At the r2SCAN+rVV10 level, TlCuPtCl$_{6}$ (P312, #149) shows a shortest Pt–Cl distance of 2.34 Å, a shortest Cu–Cl distance of 2.49 Å and a shortest Tl–Cl distance of 3.11 Å.
At the r2SCAN+rVV10 level, NaLiGeSe$_{3}$ (Cmcm, #63) shows a ΔH$_{f}$ of -0.84 eV per atom.
According to DFT-r2SCAN, LaEuCuO$_{4}$ (I4mm, #107) has an energy offset ΔE to the next same-spin valence band of 0.02 eV.
At the DFT-r2SCAN level, In2WO6 (P212121) shows a stiffness coefficient c$_{44}$ of 70.3 GPa, a stiffness coefficient c$_{55}$ of 59.3 GPa and a stiffness coefficient c$_{66}$ of 60.4 GPa.
At the r2SCAN+rVV10 level, Bi(NO$_{3}$)$_{3}$ (P2$_{1}$/c, #14) shows a theoretical direct gap E$_{g}$,dir with spin-orbit coupling included of 3.52 eV.
According to r2SCAN+rVV10, NaInSn$_{2}$F$_{8}$ (P2/m, #10) has a valence-band density-of-states effective mass of 7.5 m0, a VB effective density of states at 300 K of 5.2e+20 cm^-3 and an E(VB) − E(VB−1) of 0.05 eV.
At the r2SCAN+rVV10 level, YbSc$_{2}$Bi (Cmcm, #63) shows a barycentre of the filled part of the Bi 6s band referenced to the Fermi energy of -11.38 eV, a bismuth 6p occupation number per atom of 3.9 and a barycentre of the filled part of the Bi 6p band referenced to the Fermi energy of -2.93 eV.
At the r2SCAN+rVV10 level, CsCl-type USb shows a U 6d partial density of states at the Fermi level per eV per U atom of 0.069, a U 5f partial density of states at the Fermi level per eV per U atom of 0.33, a Sb 5s partial density of states at the Fermi level per eV per Sb atom of 0.001 and a Sb 5p partial density of states at the Fermi level per eV per Sb atom of 0.065.
According to DFT-r2SCAN, YZrZn17 (R3m) has a ΔH$_{f}$ of -0.23 eV per atom.
At the DFT-HSE06 level, Cs4InAsCl12 (P4/mmm) shows a theoretical E$_{g}$ of 1.58 eV.
At the r2SCAN+rVV10 level, 4Hc-TaSe2 (P63mc) shows a DOS(E$_{F}$) of 0.45 per eV per atom.
At the DFT-r2SCAN level, Sc12PdIn3 (P4/mmm) shows a bulk modulus of 68 GPa.
At the r2SCAN+rVV10 level, PdVTe4 (Cm) shows a Pd 4d partial density of states at the Fermi level per eV per Pd atom of 0.37, a V 3d partial density of states at the Fermi level per eV per V atom of 0.44, a Te 5s partial density of states at the Fermi level per eV per Te atom of 0.018 and a Te 5p partial density of states at the Fermi level per eV per Te atom of 0.37.
According to r2SCAN+rVV10 shifted to the HSE06 gap, Ag$_{2}$MgSnTe$_{4}$ (I-42m, #121) has a static index of refraction (electronic only) of 2.98, a high-frequency dielectric constant ε$_{∞}$ of 8.87, a n(589 nm) of 3.02, a zero-frequency electronic birefringence Δn(0) of 0.133, a Δn at 589 nm of 0.647 and a direct absorption edge (α = 1 μm⁻¹) of 0.88 eV.
According to DFT-r2SCAN, Sr$_{5}$In$_{2}$Ge (I4/mcm, #140) has an indium 5s occupation number per atom of 1.5, a barycentre of the filled part of the In 5s band referenced to the Fermi energy of -5.26 eV, an indium 5p occupation number per atom of 3.1, a barycentre of the filled part of the In 5p band referenced to the Fermi energy of -1.14 eV, a germanium 4s occupation number per atom of 1.8 and a barycentre of the filled part of the Ge 4s band referenced to the Fermi energy of -7.39 eV.
At the DFT-r2SCAN level, Ca$_{2}$NiRh$_{3}$Sn$_{4}$ (P-4m2, #115) shows a bare Drude plasma energy of 4.07 eV, a lowest unscreened intraband plasma energy over electric-field directions of 2.95 eV, a lowest plasmon energy of 12.30 eV, a −Re(ε)/Im(ε) at a wavelength of 633 nm of 0.59, a total solar absorptance of an opaque surface of 35 % and a luminous transmittance T$_{lum}$ for a 10 nm thin film of 39 %.
At the r2SCAN + spin-orbit coupling level, Y$_{3}$Fe$_{7}$Co$_{2}$ (R-3m, #166) shows a μ$_{orb}$ of Co (spins ∥ c) of 0.084 μ_B and a Co orbital moment for magnetization along the a axis of 0.063 μ_B.
According to r2SCAN+rVV10, C9H4N3OSTl (P2_1/c) has an average Tl Bader charge of 0.82 e, an average C Bader charge of 0.26 e, an average O Bader charge of -0.65 e, an average N Bader charge of -0.99 e, an average H Bader charge of 0.06 e and an average S Bader charge of 0.22 e.
At the DFT-HSE06 level, Lu$_{3}$O$_{2}$F$_{5}$ (Pnma, #62) shows a theoretical E$_{g}$ of 7.29 eV.
According to DFT-r2SCAN, NiRhGa$_{2}$ (P4/mmm, #123) has an average Ni Bader charge of -0.32 e, an average Rh Bader charge of -0.70 e and an average Ga Bader charge of 0.51 e.
According to r2SCAN+U, Cs$_{4}$Pu$_{3}$Si$_{4}$O$_{17}$ (P1, #1) has a ΔH$_{f}$ of -2.98 eV per atom.
According to r2SCAN+rVV10, C$_{24}$H$_{16}$Au$_{2}$N$_{8}$Pt (P-1, #2) has a nitrogen 2p occupation number per atom of 3.5, an occupied N 2p band center relative to the valence band maximum of -3.95 eV, a hydrogen 1s occupation number per atom of 0.7 and an occupied H 1s band center relative to the valence band maximum of -6.18 eV.
At the DFT-r2SCAN level, Ba$_{2}$Sc$_{2}$Mg$_{15}$ (R-3m, #166) shows a modulus of rigidity (G) of 21.4 GPa, a Young modulus of 52.7 GPa, a Poisson ratio of 0.23, a D$_{calc}$ of 2.36 g/cm3, a B of 32.7 GPa and a universal elastic anisotropy index of 0.07.
At the DFT-r2SCAN level, La$_{5}$Cu$_{2}$Sb (I4/mcm, #140) shows an average Bader volume of La of 27.9 Å3, an average Bader volume of Cu of 27.0 Å3 and an average Bader volume of Sb of 41.5 Å3.
At the DFT-r2SCAN level, Ca$_{2}$AlO$_{4}$ (I4/mmm, #139) shows a ΔH$_{f}$ of -2.96 eV per atom.
According to DFT-r2SCAN, V$_{4}$FeRu (P4/mmm, #123) has a volume dependence of the magnetic moment, ∂ln m/∂ln V of 4.21 and a B of 181 GPa.
At the r2SCAN+rVV10 level, Cs2Li2SnBr6 (C2/m) shows an electron effective mass at 2° from c* of 0.51 m0, an electron effective mass along b of 0.60 m0 and an electron m* at 2° relative to the a axis of 1.4 m0.
According to DFT-r2SCAN, Ce3PuO8 (Cmmm) has an electron DOS effective mass of 6.1 m0, an effective density of states at the conduction band edge at 300 K of 3.8e+20 cm^-3, an energy separation to the next conduction band of the same spin of 0.01 eV, a separation between the spin-up and spin-down conduction band minima of 0.13 eV, a hole effective mass of 8.1 m0 and a valence-band density-of-states effective mass of 6.8 m0.
At the DFT-r2SCAN level, Ag$_{2}$PbGaF$_{8}$ (P2/m, #10) shows a Curie–Weiss temperature of 275 K.
At the r2SCAN+U level, Fr$_{2}$MnF$_{6}$ (Fm-3m, #225) shows a m$_{e}$* of 9.70 m0.
According to DFT-r2SCAN, VNiPt (Imm2, #44) has an average V Bader charge of 1.18 e, an average Ni Bader charge of -0.18 e and an average Pt Bader charge of -1.00 e.
At the DFT-r2SCAN level, Ba3Ca2Au4Zn2 (P-3m1) shows a luminous transmittance T$_{lum}$ for a 10 nm thin film of 43 %, a hyperbolic bandwidth of 0.00 eV and a mean interband ε″ (800–2500 nm) of 38.